Calculated properties

According to r2SCAN, a Ga atom (bonded to 5 O; 3.09 Å from the defect) at interstitial H (charge -1; as H on metal; nearest metals Ga at 1.6 Å, In at 2.0 Å, Ga at 2.9 Å, Ga at 3.1 Å and Ga at 3.1 Å) in amorphous InGaZnO4 with a low mass density of 5.24 g cm⁻³ (remark: such values missed their lab check; a learned potential made the glass; usually not the lowest form at this charge) has a quadrupole coupling C_Q of ⁷¹Ga of 17.2 MHz and a field-gradient asymmetry η of 0.62.